At the harmonic transition-state theory on optB88-vdW//rev-vdW-DF2 level, the reaction TiCl* + H* → Ti* + HCl* on N/Ti-terminated TiN(100) (remark: the same calculation in rev-vdW-DF2 missed its lab check on barriers; the saddle is only one stage's, and another may be higher; freeing the products takes more than this barrier; DFT didn't follow the whole path; a reactant or product has no intact minimum) shows a log10 of the forward rate coefficient in s⁻¹ per surface site at 200 °C, for unit coverages of the reactants of -9.0, a log10 of the forward rate coefficient in s⁻¹ per surface site at 300 °C, for unit coverages of the reactants of -4.9 and a log10 of the forward rate coefficient in s⁻¹ per surface site at 400 °C, for unit coverages of the reactants of -2.1.
At the harmonic transition-state theory on RPBE//rev-vdW-DF2 level, *HCN → *CH + *N on the Al/Sc-terminated Al3Sc(111) facet shows a log10 kf(200 °C) in s⁻¹ of 6.0, a log10 kf(300 °C) in s⁻¹ of 7.3, a log10 kf(400 °C) in s⁻¹ of 8.2, a log10(k_rev/s⁻¹) at 300 °C, per site at unit coverages of 2.9 and a log10 of the reactive sticking coefficient at 300 °C of -2.0.
According to harmonic transition-state theory on rev-vdW-DF2, the conversion of Si2H6* + F* into SiH3SiH2* + HF* on the Si-terminated PtSi(011) slab (bulk cell with b < a < c) (remark: this method missed its lab check on barriers; only an estimate, as no saddle converged) has a log10 of the forward rate coefficient in s⁻¹ per surface site at 200 °C, for unit coverages of the reactants of 0.9, a log10 of the forward rate coefficient in s⁻¹ per surface site at 300 °C, for unit coverages of the reactants of 2.8, a log10 of the forward rate coefficient in s⁻¹ per surface site at 400 °C, for unit coverages of the reactants of 4.2 and a log10(k_rev/s⁻¹) at 300 °C, per site at unit coverages of 9.8.
At the harmonic transition-state theory on RPBE//rev-vdW-DF2 level, the elementary step Si(CH3)3* + * → Si(CH3)2* + CH3* on Cu(111) (remark: only an estimate, as no saddle converged) shows a log10 kf(200 °C) in s⁻¹ of -0.1, a log10 kf(300 °C) in s⁻¹ of 2.1, a log10 kf(400 °C) in s⁻¹ of 3.7 and a log10(k_rev/s⁻¹) at 300 °C, per site at unit coverages of 9.2.
At the harmonic transition-state theory on r2SCAN+rVV10//rev-vdW-DF2 level, the elementary step Mo(cyclo[CCHCHCHCH])(CH2CHCH2)(CO)2(ads) → Mo(CH2CHCH2)(CO)2(ads) + cyclo[CCHCHCHCH](ads) on the Mo(110) surface (remark: the same calculation in rev-vdW-DF2 missed its lab check on barriers) shows a log10 kf(200 °C) in s⁻¹ of 8.2, a log10 kf(300 °C) in s⁻¹ of 9.0, a log10 kf(400 °C) in s⁻¹ of 9.6 and a log10(k_rev/s⁻¹) at 300 °C, per site at unit coverages of 6.5.
According to harmonic transition-state theory on r2SCAN+rVV10//rev-vdW-DF2, the formation of cyclo[C(CH)CCCHCH]* and H* from cyclo[C(CH)CCHCHCH]* on the Si termination of IrSi(011) (lattice constants b < a < c) (remark: the same calculation in rev-vdW-DF2 missed its lab check on barriers) has a log10 kf(200 °C) in s⁻¹ of -0.2, a log10 kf(300 °C) in s⁻¹ of 2.1, a log10 kf(400 °C) in s⁻¹ of 3.7 and a log10(k_rev/s⁻¹) at 300 °C, per site at unit coverages of 2.0.
According to harmonic transition-state theory on rev-vdW-DF2, the reaction C2H5* → CH3* + CH2* on Al-terminated θ-CuAl2(001) (remark: this method missed its lab check on barriers) has a log10 kf(200 °C) in s⁻¹ of -4.3, a log10 kf(300 °C) in s⁻¹ of -1.3, a log10 kf(400 °C) in s⁻¹ of 0.9 and a log10(k_rev/s⁻¹) at 300 °C, per site at unit coverages of -5.9.
At the harmonic transition-state theory on optB88-vdW//rev-vdW-DF2 level, the reaction CH2NHC(a) → CH2NC(a) + H(a) on δ-Ni2Si(100), Ni termination, b < a < c axis convention (remark: the same calculation in rev-vdW-DF2 missed its lab check on barriers) shows a log10 kf(200 °C) in s⁻¹ of 6.0, a log10 kf(300 °C) in s⁻¹ of 7.4, a log10 kf(400 °C) in s⁻¹ of 8.3 and a log10(k_rev/s⁻¹) at 300 °C, per site at unit coverages of 1.5.